DFT results

* tetragonal Ag5BiF8 in No. 119, holes: r2SCAN + SOC (remark: The holes are so heavy that they may hop rather than move in bands, which the calculation assumes) 600 K Seebeck coefficient when doped to 1e+18 carriers per cubic centimeter 822 μV/K, 600 K Seebeck coefficient when doped to 1e+19 carriers per cubic centimeter 624 μV/K, 600 K Seebeck coefficient when doped to 1e+20 carriers per cubic centimeter 425 μV/K, 600 K Seebeck coefficient when doped to 1e+21 carriers per cubic centimeter 223 μV/K
* elpasolite Rb2KGaF6, mobile electrons: HSE06 + SOC 600 K Seebeck coefficient when doped to 1e+18 carriers per cubic centimeter -494 μV/K, 600 K Seebeck coefficient when doped to 1e+19 carriers per cubic centimeter -299 μV/K, 600 K Seebeck coefficient when doped to 1e+20 carriers per cubic centimeter -124 μV/K
* CaP2N4 in Cc, holes: r2SCAN + SOC 600 K Seebeck coefficient when doped to 1e+18 carriers per cubic centimeter 708 μV/K, 600 K Seebeck coefficient when doped to 1e+19 carriers per cubic centimeter 510 μV/K, 600 K Seebeck coefficient when doped to 1e+20 carriers per cubic centimeter 314 μV/K, 600 K Seebeck coefficient when doped to 1e+21 carriers per cubic centimeter 129 μV/K
* half-Heusler HoNiBi, holes: HSE06 600 K Seebeck coefficient when doped to 1e+18 carriers per cubic centimeter 103 μV/K, 600 K Seebeck coefficient when doped to 1e+19 carriers per cubic centimeter 242 μV/K, 600 K Seebeck coefficient when doped to 1e+20 carriers per cubic centimeter 142 μV/K, 600 K Seebeck coefficient when doped to 1e+21 carriers per cubic centimeter 41 μV/K
* trigonal CdO in No. 156, mobile electrons: r2SCAN + SOC (remark: The undoped crystal's own electrons and holes change the coefficient by 10 μV/K or more up to 10¹⁸ per cm³ at 300 K, up to 10¹⁸ at 600 K and up to 10¹⁹ at 900 K, and the second set's often at heavier doping and lower temperature too. Those values hang on the gap, and on giving electrons and holes the same relaxation time. r2SCAN usually makes a gap too narrow. HSE06 gives these bands a gap of 1.04 eV) 600 K Seebeck coefficient when doped to 1e+18 carriers per cubic centimeter -116 μV/K, 600 K Seebeck coefficient when doped to 1e+19 carriers per cubic centimeter -104 μV/K
* monoclinic HfZrSeS5 in No. 6, holes: r2SCAN + SOC (remark: The undoped crystal's own electrons and holes change the coefficient by 10 μV/K or more up to 10¹⁸ per cm³ at 900 K, and the second set's often at heavier doping and lower temperature too. Those values hang on the gap, and on giving electrons and holes the same relaxation time. r2SCAN usually makes a gap too narrow. HSE06 gives these bands a gap of 1.76 eV) 600 K Seebeck coefficient when doped to 1e+18 carriers per cubic centimeter 668 μV/K, 600 K Seebeck coefficient when doped to 1e+19 carriers per cubic centimeter 470 μV/K, 600 K Seebeck coefficient when doped to 1e+20 carriers per cubic centimeter 274 μV/K, 600 K Seebeck coefficient when doped to 1e+21 carriers per cubic centimeter 95 μV/K
* rhombohedral TlTmS2 in No. 166, holes: r2SCAN + SOC 600 K Seebeck coefficient when doped to 1e+18 carriers per cubic centimeter 472 μV/K, 600 K Seebeck coefficient when doped to 1e+19 carriers per cubic centimeter 277 μV/K, 600 K Seebeck coefficient when doped to 1e+20 carriers per cubic centimeter 112 μV/K
* Bi4Ti3O12 in Aea2, holes: r2SCAN + SOC (remark: The holes are so heavy that they may hop rather than move in bands, which the calculation assumes) 600 K Seebeck coefficient when doped to 1e+18 carriers per cubic centimeter 800 μV/K, 600 K Seebeck coefficient when doped to 1e+19 carriers per cubic centimeter 602 μV/K, 600 K Seebeck coefficient when doped to 1e+20 carriers per cubic centimeter 403 μV/K, 600 K Seebeck coefficient when doped to 1e+21 carriers per cubic centimeter 202 μV/K
* orthorhombic ordered Mg0.25Cd0.75O in No. 65, holes: HSE06 + SOC 600 K Seebeck coefficient when doped to 1e+18 carriers per cubic centimeter 772 μV/K, 600 K Seebeck coefficient when doped to 1e+19 carriers per cubic centimeter 574 μV/K, 600 K Seebeck coefficient when doped to 1e+20 carriers per cubic centimeter 377 μV/K, 600 K Seebeck coefficient when doped to 1e+21 carriers per cubic centimeter 189 μV/K
* cubic antiperovskite Ba3SnO, holes: r2SCAN + SOC (remark: The undoped crystal's own electrons and holes change the coefficient by 10 μV/K or more up to 10¹⁹ per cm³ at 300 K, up to 10²⁰ at 600 K and up to 10²⁰ at 900 K, and the second set's often at heavier doping and lower temperature too. Those values hang on the overlap, and on giving electrons and holes the same relaxation time. r2SCAN can close a real gap. HSE06 gives these bands a gap of 0.04 eV) 600 K Seebeck coefficient when doped to 1e+18 carriers per cubic centimeter 35 μV/K, 600 K Seebeck coefficient when doped to 1e+19 carriers per cubic centimeter 54 μV/K, 600 K Seebeck coefficient when doped to 1e+20 carriers per cubic centimeter 104 μV/K, 600 K Seebeck coefficient when doped to 1e+21 carriers per cubic centimeter 76 μV/K
* orthorhombic Mg2WO5 in No. 63, holes: r2SCAN + SOC 600 K Seebeck coefficient when doped to 1e+18 carriers per cubic centimeter 701 μV/K, 600 K Seebeck coefficient when doped to 1e+19 carriers per cubic centimeter 503 μV/K, 600 K Seebeck coefficient when doped to 1e+20 carriers per cubic centimeter 309 μV/K, 600 K Seebeck coefficient when doped to 1e+21 carriers per cubic centimeter 139 μV/K
* orthorhombic TaNiB2 in No. 62, mobile electrons: r2SCAN + SOC (remark: The undoped crystal's own electrons and holes change the coefficient by 10 μV/K or more up to 10²¹ per cm³ at 300 K, up to 10²¹ at 600 K and up to 10²¹ at 900 K, and the second set's often at heavier doping and lower temperature too. Those values, of which some even have their sign reversed, hang on the overlap, and on giving electrons and holes the same relaxation time. r2SCAN can close a real gap. HSE06 gives these bands no gap) 600 K Seebeck coefficient when doped to 1e+18 carriers per cubic centimeter 2 μV/K, 600 K Seebeck coefficient when doped to 1e+19 carriers per cubic centimeter 2 μV/K, 600 K Seebeck coefficient when doped to 1e+20 carriers per cubic centimeter 1 μV/K, 600 K Seebeck coefficient when doped to 1e+21 carriers per cubic centimeter -2 μV/K
* gamma-AgI, holes: HSE06 + SOC 600 K Seebeck coefficient when doped to 1e+18 carriers per cubic centimeter 597 μV/K, 600 K Seebeck coefficient when doped to 1e+19 carriers per cubic centimeter 400 μV/K, 600 K Seebeck coefficient when doped to 1e+20 carriers per cubic centimeter 210 μV/K, 600 K Seebeck coefficient when doped to 1e+21 carriers per cubic centimeter 72 μV/K
* In7RhGeO8 in F-43m, holes: HSE06 + SOC 600 K Seebeck coefficient when doped to 1e+18 carriers per cubic centimeter 871 μV/K, 600 K Seebeck coefficient when doped to 1e+19 carriers per cubic centimeter 672 μV/K, 600 K Seebeck coefficient when doped to 1e+20 carriers per cubic centimeter 474 μV/K, 600 K Seebeck coefficient when doped to 1e+21 carriers per cubic centimeter 273 μV/K
* pyrite-type MgSe2 in No. 205, holes: r2SCAN + SOC 600 K Seebeck coefficient when doped to 1e+18 carriers per cubic centimeter 708 μV/K, 600 K Seebeck coefficient when doped to 1e+19 carriers per cubic centimeter 510 μV/K, 600 K Seebeck coefficient when doped to 1e+20 carriers per cubic centimeter 313 μV/K, 600 K Seebeck coefficient when doped to 1e+21 carriers per cubic centimeter 124 μV/K
* monoclinic ZnIn2SeS3 in No. 10, mobile electrons: r2SCAN + SOC 600 K Seebeck coefficient when doped to 1e+18 carriers per cubic centimeter -410 μV/K, 600 K Seebeck coefficient when doped to 1e+19 carriers per cubic centimeter -232 μV/K, 600 K Seebeck coefficient when doped to 1e+20 carriers per cubic centimeter -140 μV/K, 600 K Seebeck coefficient when doped to 1e+21 carriers per cubic centimeter -74 μV/K
* monoclinic RhAsP in No. 14, holes: r2SCAN + SOC (remark: The undoped crystal's own electrons and holes change the coefficient by 10 μV/K or more up to 10¹⁸ per cm³ at 600 K and up to 10¹⁹ at 900 K, and the second set's often at heavier doping and lower temperature too. Those values hang on the gap, and on giving electrons and holes the same relaxation time. r2SCAN usually makes a gap too narrow. HSE06 gives these bands a gap of 0.87 eV) 600 K Seebeck coefficient when doped to 1e+18 carriers per cubic centimeter 491 μV/K, 600 K Seebeck coefficient when doped to 1e+19 carriers per cubic centimeter 389 μV/K, 600 K Seebeck coefficient when doped to 1e+20 carriers per cubic centimeter 208 μV/K, 600 K Seebeck coefficient when doped to 1e+21 carriers per cubic centimeter 86 μV/K
* LiLa2HO3 in Immm, electrons: r2SCAN + SOC 600 K Seebeck coefficient when doped to 1e+18 carriers per cubic centimeter -607 μV/K, 600 K Seebeck coefficient when doped to 1e+19 carriers per cubic centimeter -409 μV/K, 600 K Seebeck coefficient when doped to 1e+20 carriers per cubic centimeter -217 μV/K, 600 K Seebeck coefficient when doped to 1e+21 carriers per cubic centimeter -55 μV/K
* LaAuTeS in R-3m, electrons: r2SCAN + SOC (remark: The undoped crystal's own electrons and holes change the coefficient by 10 μV/K or more up to 10¹⁹ per cm³ at 300 K, up to 10¹⁹ at 600 K and up to 10¹⁹ at 900 K, and the second set's often at heavier doping and lower temperature too. Those values hang on the gap, and on giving electrons and holes the same relaxation time. r2SCAN can close a real gap) 600 K Seebeck coefficient when doped to 1e+18 carriers per cubic centimeter -44 μV/K, 600 K Seebeck coefficient when doped to 1e+19 carriers per cubic centimeter -66 μV/K, 600 K Seebeck coefficient when doped to 1e+20 carriers per cubic centimeter -45 μV/K
* trigonal La6ZnGe2S14 in No. 143, mobile electrons: r2SCAN + SOC 600 K Seebeck coefficient when doped to 1e+18 carriers per cubic centimeter -648 μV/K, 600 K Seebeck coefficient when doped to 1e+19 carriers per cubic centimeter -451 μV/K, 600 K Seebeck coefficient when doped to 1e+20 carriers per cubic centimeter -257 μV/K, 600 K Seebeck coefficient when doped to 1e+21 carriers per cubic centimeter -86 μV/K
* triclinic In4Sn3O12 in No. 1, holes: HSE06 + SOC (remark: The holes are so heavy that they may hop rather than move in bands, which the calculation assumes) 600 K Seebeck coefficient when doped to 1e+18 carriers per cubic centimeter 830 μV/K, 600 K Seebeck coefficient when doped to 1e+19 carriers per cubic centimeter 632 μV/K, 600 K Seebeck coefficient when doped to 1e+20 carriers per cubic centimeter 434 μV/K, 600 K Seebeck coefficient when doped to 1e+21 carriers per cubic centimeter 236 μV/K
* hexagonal LiMnO4·3H2O in No. 186, mobile electrons: r2SCAN + SOC (remark: The electrons are so heavy that they may hop rather than move in bands, which the calculation assumes) 600 K Seebeck coefficient when doped to 1e+18 carriers per cubic centimeter -897 μV/K, 600 K Seebeck coefficient when doped to 1e+19 carriers per cubic centimeter -699 μV/K, 600 K Seebeck coefficient when doped to 1e+20 carriers per cubic centimeter -500 μV/K, 600 K Seebeck coefficient when doped to 1e+21 carriers per cubic centimeter -301 μV/K
* B32 LiGa, mobile electrons: HSE06 + SOC 600 K Seebeck coefficient when doped to 1e+18 carriers per cubic centimeter 1 μV/K, 600 K Seebeck coefficient when doped to 1e+19 carriers per cubic centimeter 0 μV/K, 600 K Seebeck coefficient when doped to 1e+20 carriers per cubic centimeter -10 μV/K, 600 K Seebeck coefficient when doped to 1e+21 carriers per cubic centimeter -70 μV/K
* rhombohedral CdAl4As4Se in No. 160, mobile electrons: HSE06 + SOC 600 K Seebeck coefficient when doped to 1e+18 carriers per cubic centimeter -565 μV/K, 600 K Seebeck coefficient when doped to 1e+19 carriers per cubic centimeter -368 μV/K, 600 K Seebeck coefficient when doped to 1e+20 carriers per cubic centimeter -183 μV/K, 600 K Seebeck coefficient when doped to 1e+21 carriers per cubic centimeter -51 μV/K
* monoclinic NdNbO4, holes: r2SCAN + SOC 600 K Seebeck coefficient when doped to 1e+18 carriers per cubic centimeter 762 μV/K, 600 K Seebeck coefficient when doped to 1e+19 carriers per cubic centimeter 564 μV/K, 600 K Seebeck coefficient when doped to 1e+20 carriers per cubic centimeter 368 μV/K, 600 K Seebeck coefficient when doped to 1e+21 carriers per cubic centimeter 183 μV/K
* monoclinic Ca3HfZr2N6 in No. 12, holes: HSE06 + SOC 600 K Seebeck coefficient when doped to 1e+18 carriers per cubic centimeter 554 μV/K, 600 K Seebeck coefficient when doped to 1e+19 carriers per cubic centimeter 358 μV/K, 600 K Seebeck coefficient when doped to 1e+20 carriers per cubic centimeter 181 μV/K, 600 K Seebeck coefficient when doped to 1e+21 carriers per cubic centimeter 72 μV/K
* BeZnSi2P4 in I-4, electrons: HSE06 + SOC 600 K Seebeck coefficient when doped to 1e+18 carriers per cubic centimeter -591 μV/K, 600 K Seebeck coefficient when doped to 1e+19 carriers per cubic centimeter -394 μV/K, 600 K Seebeck coefficient when doped to 1e+20 carriers per cubic centimeter -205 μV/K, 600 K Seebeck coefficient when doped to 1e+21 carriers per cubic centimeter -69 μV/K
* monoclinic Ba3Ag2Te4 in No. 12, mobile electrons: HSE06 + SOC 600 K Seebeck coefficient when doped to 1e+18 carriers per cubic centimeter -550 μV/K, 600 K Seebeck coefficient when doped to 1e+19 carriers per cubic centimeter -353 μV/K, 600 K Seebeck coefficient when doped to 1e+20 carriers per cubic centimeter -170 μV/K, 600 K Seebeck coefficient when doped to 1e+21 carriers per cubic centimeter -49 μV/K
* trigonal GaSiO3 in No. 162, mobile electrons: HSE06 + SOC 600 K Seebeck coefficient when doped to 1e+18 carriers per cubic centimeter -478 μV/K, 600 K Seebeck coefficient when doped to 1e+19 carriers per cubic centimeter -284 μV/K, 600 K Seebeck coefficient when doped to 1e+20 carriers per cubic centimeter -130 μV/K, 600 K Seebeck coefficient when doped to 1e+21 carriers per cubic centimeter -96 μV/K
* monoclinic Bi2MgPtO6 in No. 14, mobile electrons: r2SCAN + SOC 600 K Seebeck coefficient when doped to 1e+18 carriers per cubic centimeter -665 μV/K, 600 K Seebeck coefficient when doped to 1e+19 carriers per cubic centimeter -467 μV/K, 600 K Seebeck coefficient when doped to 1e+20 carriers per cubic centimeter -273 μV/K, 600 K Seebeck coefficient when doped to 1e+21 carriers per cubic centimeter -106 μV/K
* monoclinic Hg2CdS3 in No. 9, mobile electrons: r2SCAN + SOC (remark: The undoped crystal's own electrons and holes change the coefficient by 10 μV/K or more up to 10¹⁸ per cm³ at 600 K and up to 10¹⁸ at 900 K, and the second set's often at heavier doping and lower temperature too. Those values hang on the gap, and on giving electrons and holes the same relaxation time. r2SCAN usually makes a gap too narrow. HSE06 gives these bands a gap of 0.94 eV) 600 K Seebeck coefficient when doped to 1e+18 carriers per cubic centimeter -213 μV/K, 600 K Seebeck coefficient when doped to 1e+19 carriers per cubic centimeter -100 μV/K
* monoclinic AsOF in No. 9, mobile electrons: HSE06 + SOC 600 K Seebeck coefficient when doped to 1e+18 carriers per cubic centimeter -696 μV/K, 600 K Seebeck coefficient when doped to 1e+19 carriers per cubic centimeter -498 μV/K, 600 K Seebeck coefficient when doped to 1e+20 carriers per cubic centimeter -309 μV/K, 600 K Seebeck coefficient when doped to 1e+21 carriers per cubic centimeter -144 μV/K